Simulation summary

CsI₂ (C2/m, no. 12) by GGA-PBEsol => first-shell ⟨d⟩ at the I site 3.050 Å